When Ba2SrCaTa2O9 (space group P-3m1) is calculated with OFR2 (remark: doubtful: the cell and its end members may not have kept one structure), the Ba3CaTa2O9–Sr3CaTa2O9 mixing energy (P-3m1 endmembers as reference) is -4.096 meV per atom.
We ran r2SCAN+D3(BJ) on BaSr2CaTa2O9 (space group P-3m1, trigonal) (remark: doubtful: the cell and its end members may not have kept one structure) and found that its Ba3CaTa2O9–Sr3CaTa2O9 mixing energy (P-3m1 endmembers as reference) is 8.782 meV per atom.